First-principles data

Within non-SCC DFTB (tight binding), alpha-cristobalite SiO2 is found to have a minimum optical phonon frequency ω_min at the Γ point (imaginary modes negative) of 35.29 cm-1.
A 2D sheet of SnCdSSe (in-plane εxx = εyy = +1.6%) was studied in DFT (LDA), where its minimum optical phonon frequency ω_min at the Γ point (imaginary modes negative) equals 62.51 cm-1.
cubic BaTiO3 (Pm-3m) (under biaxial strain of -3% in the (001) plane) was studied in DFT-PBEsol, where its minimum optical phonon frequency ω_min at the Γ point (imaginary modes negative) equals -263.0 cm-1.
A 2D sheet of GeSnS2Se2 (in-plane εxx = εyy = +2.4%) was studied in DFT-PBEsol, where its minimum optical phonon frequency ω_min at the Γ point (imaginary modes negative) equals 74.76 cm-1.
MoSTe (R3m) (at 4 GPa) was studied in PET-OMAD-S+D3(BJ) (machine-learned potential), where its minimum optical phonon frequency ω_min at the Γ point (imaginary modes negative) equals 149.2 cm-1.
Within PBE+D3(BJ), PbTiCl6 (R3) is found to have a minimum optical phonon frequency ω_min at the Γ point (imaginary modes negative) of 33.84 cm-1, a one-third of the trace of the high-frequency dielectric tensor of 4.486 and a n∞ (orientational average) of 2.118.
RuNiCu2Al4 (Pmmm) was studied in PET-OMat-S (machine-learned potential), where its minimum optical phonon frequency ω_min at the Γ point (imaginary modes negative) equals 107.6 cm-1.
ZnSn4SeTe4 (I4mm) was studied in PET-MAD-S 1.6 (machine-learned potential), where its minimum optical phonon frequency ω_min at the Γ point (imaginary modes negative) equals -92.89 cm-1.
TiMo2 (P-3m1) was studied in MACE-MPA-0 (machine-learned potential), where its minimum optical phonon frequency ω_min at the Γ point (imaginary modes negative) equals 190.4 cm-1.
W2Mo2S7Se (P3m1) was studied in SevenNet-l3i5+D3(BJ) (machine-learned potential), where its minimum optical phonon frequency ω_min at the Γ point (imaginary modes negative) equals 12.90 cm-1.
InSbSe3 (R3m) was studied in MACE-MPA-0+D3(BJ) (machine-learned potential), where its minimum optical phonon frequency ω_min at the Γ point (imaginary modes negative) equals 41.93 cm-1.
Within DFT (r2SCAN), NbIrCo2 (P4/mmm) is found to have a minimum optical phonon frequency ω_min at the Γ point (imaginary modes negative) of 151.8 cm-1.
Sr3Rh2O7 (I4/mmm) was studied in MACE-MPA-0 (machine-learned potential), where its minimum optical phonon frequency ω_min at the Γ point (imaginary modes negative) equals -60.16 cm-1.
1T-HfSe2 (P-3m1) (P = 1 GPa) was studied in PBE+D3(BJ), where its minimum optical phonon frequency ω_min at the Γ point (imaginary modes negative) equals 101.7 cm-1.
Within DFT (LDA), CdZnSeTe (R3m) (under biaxial strain of -1.2% in the (10-10) plane) is found to have a minimum optical phonon frequency ω_min at the Γ point (imaginary modes negative) of 31.29 cm-1.
ordered Mg0.5Cd0.5Te (P-4m2) was studied in DFT-PBEsol, where its minimum optical phonon frequency ω_min at the Γ point (imaginary modes negative) equals 42.57 cm-1 and its one-third of the trace of the high-frequency dielectric tensor equals 6.971.
Within DFT-PBEsol, ordered Sn0.25Ge0.75 (P63mc) (under biaxial strain of -0.5% in the (0001) plane) is found to have a minimum optical phonon frequency ω_min at the Γ point (imaginary modes negative) of 37.42 cm-1.
Within MACE-MPA-0 (machine-learned potential), ordered Sn0.5Si0.5C (P3m1) is found to have a minimum optical phonon frequency ω_min at the Γ point (imaginary modes negative) of 30.75 cm-1.
Within DFT (LDA), monoclinic NiP2 is found to have a minimum optical phonon frequency ω_min at the Γ point (imaginary modes negative) of 89.31 cm-1.
Within PET-OMat-S (machine-learned potential), TiPt2NiSi4 (Pm) is found to have a minimum optical phonon frequency ω_min at the Γ point (imaginary modes negative) of 75.00 cm-1.
Within MACE-MPA-0 (machine-learned potential), LaFeAl2O6 (P4/mmm) is found to have a minimum optical phonon frequency ω_min at the Γ point (imaginary modes negative) of -237.5 cm-1.
Within PET-MAD-S 1.6 (machine-learned potential), ordered SnS1.75Se0.25 (R3m) is found to have a minimum optical phonon frequency ω_min at the Γ point (imaginary modes negative) of 61.35 cm-1.
Within SevenNet-l3i5 (machine-learned potential), Sr2HfTiO6 (Amm2) is found to have a minimum optical phonon frequency ω_min at the Γ point (imaginary modes negative) of 70.08 cm-1.
AgCuAs2Te2 (Pmn21) was studied in PET-OMat-S (machine-learned potential), where its minimum optical phonon frequency ω_min at the Γ point (imaginary modes negative) equals 19.64 cm-1.
Within PET-OMat-S (machine-learned potential), Ga2Cu (P4/mmm) is found to have a minimum optical phonon frequency ω_min at the Γ point (imaginary modes negative) of 17.30 cm-1.
Within PET-OMat-S (machine-learned potential), In2Ga2Se3Te (Fmm2) is found to have a minimum optical phonon frequency ω_min at the Γ point (imaginary modes negative) of -35.30 cm-1.
NbTi3Ge4Si4 (C2) was studied in PET-OMat-S (machine-learned potential), where its minimum optical phonon frequency ω_min at the Γ point (imaginary modes negative) equals 98.04 cm-1.
CdHgZn2S4 (P3m1) was studied in DFT-PBE, where its minimum optical phonon frequency ω_min at the Γ point (imaginary modes negative) equals 25.01 cm-1.
HfGeO4 (I41/a) (ε = +2.25% along [110], all other strain components zero) was studied in DFT-PBE, where its minimum optical phonon frequency ω_min at the Γ point (imaginary modes negative) equals 124.9 cm-1.
Within DFT-PBE, L12 PtNi3 (Pm-3m) (on the lattice of PtCu3) is found to have a minimum optical phonon frequency ω_min at the Γ point (imaginary modes negative) of 132.5 cm-1.
Within PET-OMat-S (machine-learned potential), Rb2CdSnIBr5 (Pmmm) is found to have a minimum optical phonon frequency ω_min at the Γ point (imaginary modes negative) of -29.24 cm-1.
Al3NP2 (P3m1) (under biaxial strain of -1.5% in the (0001) plane) was studied in DFT-PBE, where its minimum optical phonon frequency ω_min at the Γ point (imaginary modes negative) equals 90.94 cm-1.